First-principles data

ThIr3B2 [P6/mmm] by r²SCAN, for the best-conducting or the mean polarisation → lowest plasmon resonance energy (max-conductivity or avg. polarization) 22.81 eV
K2Ag3BH4 [P3m1], wavelength: 633, thickness: 10 by r²SCAN, for the best-conducting or the mean polarisation → lowest plasmon resonance energy (max-conductivity or avg. polarization) 3.10 eV, photon energy for an interband contribution of 1 to the imaginary permittivity (light polarized along the best-conducting direction or polarization-averaged) 0.34 eV
PtTe2 [P-3m1] by r²SCAN, for the best-conducting or the mean polarisation → lowest plasmon resonance energy (max-conductivity or avg. polarization) 19.22 eV
CaIn7Sn [Fmm2] by r²SCAN, for the best-conducting or the mean polarisation → lowest plasmon resonance energy (max-conductivity or avg. polarization) 11.57 eV